ωB97M-V/SMD//B3LYP-D4 gives the reaction SiF₃-OHf(OH)₃ + H2O assisted by H₃PO₄ (aqueous Si–O cleavage, Hf silicate cluster model) (associative attack at 1 molar etchant, with 3 more water molecules included explicitly) (remark: this method missed its lab check; in ωB97M-V/SMD it lies below a neighboring minimum, so is no barrier from that side; includes the metal's uptake of water; the metal may hold too few waters; forms with a further bridge, which can be much lower, were left out) a Gibbs energy of the second transition state relative to the separated reactants (H transfer, 25 °C) of -41.2 kJ/mol and a Gibbs energy of the fourth transition state relative to the separated reactants (H transfer, 25 °C) of -36.0 kJ/mol. r2SCAN+rVV10 predicts that the reaction B-N + HCl → B-Cl + H-N of one molecule with one B-N bond in amorphous sp²-BN (for one representative 1.44 Å B–N bond, attacked B coordinated by 3 N, leaving N by 3 B, at 110° and 119° to the breaking bond) (remark: the glass is a bond-switching model; the highest of 2 saddles; a higher saddle may lie on the way) has a zero-point correction to the transition-state energy (relative to the free gas and the empty glass) of 0.01 eV.